DFT results

crystal & case & functional & remark & result \\
\hline
AlAs (F-43m) with S on 1.56% of the As sites (3.4×10²⁰ cm⁻³) & periodic array of neutral dopants, at the undoped r2SCAN lattice, no spin-orbit coupling & LAK on r2SCAN geometries & not checked against measurements & rigid-band Fermi level above the CBM of the pristine host at the same electron density 0.198 eV; D(EF) for rigid bands of the pure host at matched electron density 2.8e+21 per eV per cm³ \\
GeS₂ glass & reaction Ge-S + HCl → Ge-Cl + H-S of one molecule with one Ge-S bond, one site chosen for a low-lying TS, d(Ge–S) = 2.15 Å, ∠Ge–S–Ge = 105°, 3 S on the attacked Ge, 2 Ge on the leaving S & r2SCAN on r2SCAN+rVV10 geometries & the same calculation in r2SCAN+rVV10 missed its lab check on reaction energies; a learned potential made the glass; other bonds change too; the molecule splits at another bond first; includes a settling of the glass itself & ΔE_rxn (vs. free molecule + empty glass, negative = favourable) -0.98 eV \\